DFT results

MS-B86bl gives CsRbCu₂F₆ in #97 a computed band-gap energy of 0.00 eV.
DFT-PBEsol gives RbTe in #55 (ε_[100] = +0.8%, uniaxial) (remark: doubtful) a direction-averaged optical dielectric constant of 6.760 and a zero-frequency electronic refractive index (directional average) of 2.600.
DFT (r2SCAN) gives γ-Nb4N3 in I4/mmm (+1.5% uniaxial strain along [110], other dimensions held) a density of states within about 0.2 eV of the Fermi energy of 0.372 states/eV per atom, a ΔE vs. the undeformed cell of 4.074 meV atom⁻¹ and a uniaxial stress σ (positive in tension) of 7.377 GPa.
hybrid DFT (HSE06) predicts that MgGeN2 in R-3m (+1% uniaxial strain along [1-100]) has a V/N of 9.4 Å³ per atom.
PET-MAD-S 1.6 (machine-learned potential) gives SrCaPt6Al4 in P6/mmm a lowest optical phonon frequency at Γ (imaginary shown as negative) of 55.25 1/cm.
MACE-MPA-0 (machine-learned potential) predicts that Lu₂CN₂O₂ in #164 has a bulk modulus B of 151 GPa.
BLYP predicts that PtCu₅ in #123 has a density of states within about 0.2 eV of the Fermi energy of 0.328 states/eV per atom.
r²SCAN+rVV10 predicts that Sr₂Pb₄O₄BrCl₃ in #1 (biaxially strained by -1% in the (001) plane) has a unit-cell edge length a of 6.877 Å, a lattice constant b of 6.944 Å, a lattice parameter c of 7.842 Å, a density of 6.217 g/cm³, a mean nearest-neighbour (NN) spacing of 2.473 Å and a shortest Cl–neighbor distance in the first coordination shell of 2.859 Å.
EAM (force field) gives CuPtAl12 in R-3 a bulk modulus B of 75 GPa.
DFT (r2SCAN) gives Sr₄SSe₃ in #65 (remark: doubtful) an electron band mass of 0.40 mₑ.
vdW-DF2 gives TiTcPtAl in #216 (remark: doubtful: the gap is so narrow that the bands may be crossed or inverted) a computed minimum vertical band gap of 0.022 eV.
PET-OMat-S (machine-learned potential) predicts that Mn₃FeAl₄ in #123 (remark: doubtful: it relaxed to a cell whose proportions differ from the given one's by over 8%) has an elastic constant C44 of 119.7 GPa, a ν_H of 0.273, an aggregate compressional wave velocity V_P of 6.783 km/s, a polycrystalline transverse sound velocity of 3.791 km/s and a Debye temperature derived from elastic moduli of 535.1 K.
DFT (LDA) gives SrRu₂GeAs in #42 (Fmm2-type ordering) a computed band-gap energy of 0.00 eV.
DFT-PBEsol gives ScWB2 in Amm2 (remark: doubtful) an average Fermi velocity of 4.760 10⁵ m/s.
DFT-PBEsol predicts that MgCdZnSe₃ in #186 has a hole eff. mass (directional harmonic avg.) of 0.314 mₑ and a median energy of optical transitions of 5.140 eV.
SOGGA predicts that Sr₂Pd₄As₃Bi in #115 has a heat of formation of -0.71 eV atom⁻¹.
DFT (r2SCAN) predicts that Ag₇Pd₂ in #139 (with the lattice vectors of Ag₇Cu₂) (remark: doubtful) has a density of states within about 0.2 eV of the Fermi energy of 0.293 states/eV per atom.
r²SCAN+D3(BJ) predicts that AlVSe₄ in #10 (with the lattice vectors of AlTaSe₄) has a magnetic moment of 0.07 μB/atom.
HSE06+D3 gives Ga4Te2SeS in Pm a unit-cell edge length a of 6.693 Å, a lattice constant b of 3.899 Å, a lattice parameter c of 8.581 Å, a density of 4.896 g/cm³, a mean nearest-neighbour (NN) spacing of 2.462 Å and an angle between the a and c axes of the conventional cell of 102.3 °.
rVV10 gives beta-stannous selenide (under an applied pressure of 0.5 GPa) a computed minimum vertical band gap of 0.350 eV. Experimentally, SnSe (Pnma) at ambient pressure has a smallest direct gap of 1.3 eV.
hybrid DFT (HSE06) predicts that TaCoPtAl5 in Pmm2 has a density of states within about 0.2 eV of the Fermi energy of 0.287 states/eV per atom, a Voigt–Reuss–Hill shear modulus of 82.34 GPa, an aggregate Young's modulus Y (VRH) of 210.0 GPa, a ν_H of 0.275, an aggregate compressional wave velocity V_P of 5.684 km/s and a polycrystalline transverse sound velocity of 3.166 km/s.
DFT-PBEsol predicts that HfTiV₂N₄ in #25 (ε_[001] = +0.8%, uniaxial) has a V/N of 9.5 Å³ per atom.
SevenNet-l3i5 (machine-learned potential) predicts that MnNi₅Al in #123 (remark: not the ground state) has a Voigt–Reuss–Hill shear modulus of 58.82 GPa, an aggregate Young's modulus Y (VRH) of 156.1 GPa, a highest zone-center phonon frequency of the computed cell of 405.1 1/cm, a ν_H of 0.327, an aggregate compressional wave velocity V_P of 5.540 km/s and a polycrystalline transverse sound velocity of 2.812 km/s.
DFT (r2SCAN) gives PrAg₂In in #225 (remark: not the ground state; doubtful: the run may have ended in a false, metastable or unconverged electronic or spin state) a heat of formation of -0.18 eV atom⁻¹.
SevenNet-0 (machine-learned potential) predicts that Sc₂Ni₂Zn in #71 (under an applied pressure of 4 GPa) has a V/N of 15.5 Å³ per atom.
hybrid DFT (HSE06) predicts that Rb₂CdSnTe₄ in #121 has an electron band mass of 0.36 mₑ.
DFT-PBEsol predicts that V₄Fe₅Ge in #123 has a density of states within about 0.2 eV of the Fermi energy of 1.142 states/eV per atom, a spin polarization around the Fermi energy of 62.55 % and a maximum atom-resolved spin moment of 0.969 μ_B.
WC predicts that Be4ZnTe5 in I-4m2 (remark: doubtful: it includes the strain energy of another functional's geometry) has a heat of formation of -0.36 eV atom⁻¹.
PBEsol+DMFT gives Hf₆CrSn₂ in #189 (biaxially strained by +2.4% in the (101̄0) plane) a largest screened d-shell local moment in the paramagnetic phase of 0.282 μ_B, a largest equal-time local magnetic moment of any d shell of 1.995 μ_B and a ratio of the quasiparticle effective mass to the band mass of 1.060.
DFT-PBEsol gives Pb₅SnS₃Te₃ in #156 (ε_[0001] = +1.2%, uniaxial) a ΔE vs. the undeformed cell of 0.533 meV atom⁻¹ and a uniaxial stress σ (positive in tension) of 0.542 GPa.
vdW-DF2 gives Ti2PSn in P63/mmc a V/N of 19.6 Å³ per atom.
DFT (r2SCAN) predicts that Ge₅Si₃ in #115 has a heat of formation of 0.02 eV atom⁻¹.